We ran rigid-ion Morse (force field) on ilmenite-type ZnGeO3 (R-3) (+0.5% biaxial strain in the (10-10) plane) and found that its volume is 9.8 Å³/atom.

We ran GGA-PBEsol on SnGe3 (R3m) and found that its volume is 25.7 Å³/atom.